1. Zr3Ta2C5 (R-3m): r²SCAN mass density 9.47 g cm⁻³, energy relative to the most stable decomposition products 6 meV per atom, crystal binding energy relative to isolated atoms 8.02 eV/atom, total density of states (TDOS) at E<sub>F</sub> 0.24 per eV per atom
2. AlSb (F-43m): HSEsol magnetic moment 0.00 Bohr magnetons per atom
3. HgPt<sub>2</sub>S<sub>3</sub> (P-3m1): Boltzmann equation in r2SCAN fraction of the phonon thermal conductivity carried by interband tunneling at 300 K (r2SCAN BTE) 4.12 %, mean relative phonon linewidth at 300 K (BTE, r2SCAN) 1.27 %
4. Pt<sub>2</sub>S<sub>3</sub> (R-3m): r2SCAN+rVV10 a-axis plasma energy ħω_p 3.32 eV, b-axis plasma energy ħω_p 3.32 eV, unscreened plasma frequency along c 0.64 eV, maximum plasma frequency over all directions 3.32 eV
5. FeO<sub>3</sub>Sr<sub>2</sub> (Immm): r2SCAN with the gap of HSE06, with independent particles extinction coefficient k of the film at 248 nm 0.79, Re(ñ) of the film at 248 nm 2.45
6. ScMoGe (Pnma): r²SCAN magnetic moment 0.00 Bohr magnetons per atom
7. La<sub>5</sub>NiPb<sub>3</sub> (P6<sub>3</sub>/mcm): r²SCAN mass density 7.87 g cm⁻³, energy relative to the most stable decomposition products 42 meV per atom, crystal binding energy relative to isolated atoms 4.32 eV/atom, total density of states (TDOS) at E<sub>F</sub> 0.78 per eV per atom
8. Ta2AuAl3 (P63/mmc): r²SCAN elastic shear modulus 112 GPa, elastic modulus 277 GPa
9. karrooite (MgO<sub>5</sub>Ti<sub>2</sub>), temperature: 300, grain: 50: Boltzmann equation in r2SCAN+U r2SCAN+U BTE lattice thermal conductivity κ<sub>lat</sub> at 300 K, averaged over x, y and z 10.90 W/m-K, smallest principal value of the lattice thermal conductivity tensor at 300 K from the Boltzmann transport equation with r²SCAN+U 10.20 W/m-K, ratio of maximum to minimum directional lattice thermal conductivity at 300 K from the Boltzmann transport equation with r2SCAN+U 1.15, average frequency-normalised phonon broadening at 300 K from r2SCAN+U Boltzmann transport calculations 2.60 %, relative contribution of phonon coherences to the lattice thermal conductivity at 300 K (BTE, r2SCAN+U) 6.21 %, mean LTC in 50 nm grains at 300 K from Boltzmann transport calculations using r2SCAN with a Hubbard U correction 5.18 W/m-K
10. CdPSbSn (Cc): HSE06 lattice contribution to the a-axis thermal conductivity at 300 K (HSE06 + BTE) 7.10 W/m-K, lattice contribution to the thermal conductivity along b at 300 K (Boltzmann transport, HSE06 hybrid functional) 6.58 W/m-K, κ<sub>L</sub> along c at 300 K (HSE06, phonon BTE) 7.00 W/m-K, phonon mean-free-path at a normalised accumulated thermal conductivity of 0.5 at 300 K (Peierls–Boltzmann equation, HSE06) 231.0 nm, average isotopically pure lattice thermal conductivity at 300 K (BTE, HSE06) 7.20 W/m-K, 4ph share of the total scattering rate of heat-carrying phonons at 300 K (HSE06 phonon BTE) 13.0 %
11. BeCu<sub>2</sub>SiTe<sub>4</sub>(102) (I-42m): r²SCAN ionization potential 5.04 eV
12. MgMo2O5 (Cmcm): Boltzmann equation in r2SCAN+U relative contribution of phonon coherences to the lattice thermal conductivity at 300 K (BTE, r2SCAN+U) 6.95 %, mode-averaged phonon linewidth normalized by frequency at 300 K in r2SCAN with a Hubbard U correction 3.0 %
13. NaCl·H<sub>2</sub>O (Pmma): rev-vdW-DF2 ΔE<sub>f</sub> -1.40 eV/atom
14. InNbO<sub>4</sub> (P2/c): HSE06 calculated E<sub>g</sub> (direct) 5.02 eV, calculated band gap in the presence of spin-orbit coupling 4.86 eV, mass density 6.26 g cm⁻³, energy relative to the most stable decomposition products -43 meV per atom
15. Hf<sub>3</sub>O<sub>8</sub>Ti (I-42m): r2SCAN+rVV10 ΔE<sub>f</sub> -3.71 eV/atom
16. Fe<sub>4</sub>MnSi<sub>3</sub>(100) (Amm2): r²SCAN E<sub>surf</sub> 1.83 J/m²